Simulation summary

Calculations on cleavage through a sheet of Sc on Mo sites in the (100) plane of Mo [Im-3m] (2.52 Sc per nm² or 1 per 4 primitive cells of the plane, neutral cell, cut between atomic planes 1.58 Å apart) with r2SCAN+rVV10 on r2SCAN geometries (remark: not checked against measurements; r2SCAN probably overstates the clean faces' magnetism) yield a change in the work of rigid separation from the pure host value, per scandium atom of -1.67 eV, a σ$_{max}$ of the rigid traction–separation curve (estimated at the r²SCAN peak position) of 41.1 GPa and a relative shift of the maximum traction from the pure-crystal value, estimated at the opening of maximum traction in r2SCAN of -7.8 %.